DFT results

Calculations on the (CH$_3$)$_3$CN adsorbate layer on the mixed Mo–Si termination of tetragonal MoSi$_2$(110) (periodic surface cell of 1.25 square nanometres) with r²SCAN+rVV10//rev-vdW-DF2 (remark: not checked against measurements) yield a mean formation energy per adsorbate at 0.8 per nm², referenced to CH$_4$(g), NH$_3$(g) and H$_2$(g) of 1.48 eV, a mean formation energy per adsorbate at 1.6 per nm², referenced to CH$_4$(g), NH$_3$(g) and H$_2$(g) of 1.61 eV, a mean formation energy per adsorbate at 2.4 per nm², referenced to CH$_4$(g), NH$_3$(g) and H$_2$(g) of 1.76 eV and a mean formation energy per adsorbate at 3.2 per nm², referenced to CH$_4$(g), NH$_3$(g) and H$_2$(g) of 1.96 eV.
Calculations on molybdenum (111) substrate carrying an adsorbed layer of atomic carbon (periodic surface cell of 1.2 square nanometres) with optB88-vdW//rev-vdW-DF2 (remark: the surface itself rearranges) yield an average formation energy per adsorbate with respect to CH$_4$ and H$_2$ gases, 5.8 adsorbates/nm² of 1.01 eV, an average formation energy per adsorbate with respect to CH$_4$ and H$_2$ gases, 7.5 adsorbates/nm² of 0.98 eV and an average formation energy per adsorbate with respect to CH$_4$ and H$_2$ gases, 8.3 adsorbates/nm² of 1.03 eV.
With rev-vdW-DF2, we obtain for C5H4Et adsorbed on Ru(10$\bar{1}$1) (periodic surface cell of 1.59 square nanometres) (remark: not checked against measurements) an average formation energy per adsorbate with respect to CH$_4$ and H$_2$ gases, 0.6 adsorbates/nm² of 4.23 eV, an average formation energy per adsorbate with respect to CH$_4$ and H$_2$ gases, 1.3 adsorbates/nm² of 4.36 eV, an average formation energy per adsorbate with respect to CH$_4$ and H$_2$ gases, 1.9 adsorbates/nm² of 4.46 eV, an average formation energy per adsorbate with respect to CH$_4$ and H$_2$ gases, 2.5 adsorbates/nm² of 4.49 eV, an average formation energy per adsorbate with respect to CH$_4$ and H$_2$ gases, 3.2 adsorbates/nm² of 4.95 eV and an average formation energy per adsorbate with respect to CH$_4$ and H$_2$ gases, 3.8 adsorbates/nm² of 5.26 eV.
Calculations on an adlayer of atomic Br on Si/Ti-terminated C54-TiSi2(131) (axes a < b < c) (1.11 nm² cell) with RPBE//rev-vdW-DF2 (remark: not checked against measurements) yield an E$_f$ per adsorbate at 0.9 nm⁻² (average, referenced to Br$_2$(g)) of -2.19 eV, an E$_f$ per adsorbate at 1.8 nm⁻² (average, referenced to Br$_2$(g)) of -2.16 eV, an E$_f$ per adsorbate at 2.7 nm⁻² (average, referenced to Br$_2$(g)) of -2.13 eV, an E$_f$ per adsorbate at 4.5 nm⁻² (average, referenced to Br$_2$(g)) of -1.87 eV, an E$_f$ per adsorbate at 5.4 nm⁻² (average, referenced to Br$_2$(g)) of -1.80 eV and an E$_f$ per adsorbate at 7.2 nm⁻² (average, referenced to Br$_2$(g)) of -1.44 eV.